Computed values

Crystal & Space group & Case & Functional & Remark & Result \\
\hline
the second intermediate in the aqueous cleavage of the Si-N bond of Si(NH2)F2-N(SiH3)2 (a cluster model of silicon nitride) by HO2⁻ (keeping its O-O bond) & - & 3 further explicit waters, etchant at 1 mol/L, associative path; at this point: adduct & ωB97M-V/SMD//B3LYP-D4 & - & Si-N Wiberg bond order (bond to the leaving group) 0.75; IAO partial charge of the central Si 1.88 e; IAO atomic charge on the departing N atom -1.31 e; Si-O Wiberg bond order (new bond) 0.73 \\
ordered Hf$_{0.5}$Zr$_{0.5}$O$_2$ & Pc & H$_\text{i}$–Sr$_\text{Hf}$ complex, polar orthorhombic phase, Hf and Zr in alternate (001) planes, charge -3, atom: Hf with 1 H at 2.06 Å and 7 O at 2.10 to 2.35 Å, 2.1 Å from the defect & r2SCAN & - & net Bader charge on Hf in the ground state 2.59 e; defect-induced change in the Bader charge on hafnium -0.07 e \\
O interstitial near the amorphous HfO$_2$/monolayer MoS$_2$ interface & - & 0.1 Å into the monolayer MoS2 from interface 2, bonded to 3 Hf at charge +2, bonded to 3 Hf at charge -2 & TASK & one site in one model; includes a wider rearrangement of the stack; the defect moves or rebonds away from this site; the same calculation in HSE06 missed its lab check & ε(+2/0) − E$_{VBM}$ (monolayer MoS$_2$) 0.24 eV \\
an extra Mo atom in amorphous MgAl2O4 & - & charge 0, mean over cells & DD-PBE0 on r2SCAN geometries & not checked against measurements; a learned potential made the glass; charge or spin leaves the guest in some cells; an electronic state is unsure; a lower path may be missing & E$_m$ for migration 10 Å away from the lowest-energy site 3.50 eV \\
initially bare TiN(100) with 1.4 O_N substitutions per nm² & - & recoil ejection of Ti from the surface, Ti given momentum along the outward surface normal, 4 Ti-N and 1 Ti-O bonds to the rest of the surface, Δz = 0.20 Å below the highest atom, 0.71 nm² cell, 0 K & PBEsol on r2SCAN geometries & not checked against measurements; the free atom's calculated spin isn't the real one's & neutral Ti removal energy at frozen geometry 10.27 eV \\
β-Ga2O3 & C2/m & N on O's site next to a vacancy of O, on the O site with 4 Ga neighbours at a mean 2.01 Å and the O site with 3 Ga neighbours at a mean 1.87 Å, net spin 1 μB at charge 0 and 0 μB at charge -1, in a metastable form at charge 0 & HISS & one charge is never the lowest (negative U); such values missed their lab check & lattice relaxation energy in charge state 0, starting from the relaxed structure of charge state -1 1.40 eV; Huang–Rhys factor on the q = 0 potential energy surface, starting from the q = -1 structure 46; effective phonon energy ħΩ in charge state 0, along the 0/-1 configuration coordinate 26 meV; lattice relaxation energy in charge state -1, starting from the relaxed structure of charge state 0 1.56 eV; Huang–Rhys factor on the q = -1 potential energy surface, starting from the q = 0 structure 43; effective phonon energy ħΩ in charge state -1, along the 0/-1 configuration coordinate 33 meV \\
transition state of the gas-phase protolysis Pt(MeCp)(CH3)2F + HF → Pt(MeCp)(CH3)F2 + CH4 & - & singlet reaction channel & ωB97X-D3(BJ) & - & length of the Pt-C bond being cleaved 2.23 Å; Pt-C Mayer bond order (breaking bond) 0.57; length of the H-F bond being cleaved 1.39 Å; H-F Mayer bond order (breaking bond) 0.26; d(Pt–F) of the forming bond 2.14 Å; MBO(Pt···F) for the bond being formed 0.37 \\
β-Si$_3$N$_4$ & - & O$_\text{N}$–B$_\text{Si}$ complex, 3-coordinate N site, mean N–Si bond length 1.74 Å, spin-only moments 1 μB (charge -1) and 0 μB (charge -2), charge -1 in a higher-lying local minimum & DD-r2SCAN + one-dimensional multiphonon theory with HSE06 coupling & one charge is never the lowest (negative U); the pair isn't bound at some charges; from an extrapolated curve; other routes probably dominate; such values missed their lab check badly, and real capture can be far faster & direct multiphonon-emission cross section for valence-band hole capture at room temperature, q = -2 2e-23 cm² \\
a bilayer of α-In2Se3-type Al2Te3 (fourfold side up) on α-In2Se3-type Al2Te3 (fourfold side down) in AbBcA BaCcB stacking & - & sites lettered from the bottom, anions in capitals & HSE06 on r2SCAN+rVV10 geometries & not checked against measurements & atom-averaged electrostatic potential of the upper layer minus that of the lower layer 32.5 mV \\
monoclinic (P21/c) HfO2 with Sc on 9.38% of the cation sites and V on 9.38% of the cation sites & - & stress-free, one quasi-random Hf26Sc3V3O64 cell & HSE06 on r2SCAN+rVV10 geometries & not checked against measurements & HOMO energy relative to the polar Pca2_1 phase, anion-aligned 0.06 eV; conduction-band offset relative to the polar Pca21 phase (anion-aligned) 0.28 eV \\
the reaction NiCl2* → NiCl* + Cl* on Si-terminated NiSi2(111) precovered with 8.7 Cl per nm² & - & 1.15 nm² cell & r2SCAN+rVV10//rev-vdW-DF2 & the same calculation in rev-vdW-DF2 missed its lab check on clean surfaces' barriers; the surface itself rearranges; the saddle has no imaginary mode on a rigid slab & forward barrier E$_a$,fwd, referenced to the adsorbed reactant 0.62 eV \\
transfer of the cyclopentadienyl ring from adsorbed CpHf(N(CH$_3$)$_2$)3 to the Hf/N-terminated HfN(100) surface to leave adsorbed Hf(N(CH$_3$)$_2$)3 & - & - & r2SCAN+rVV10//rev-vdW-DF2 & the same calculation in rev-vdW-DF2 missed its lab check; a much lower path may exist; only an estimate, as no saddle converged & forward barrier E$_a$,fwd, referenced to the adsorbed reactant 1.35 eV; E$_{TS}$ − E(gas-phase reactant) -1.65 eV \\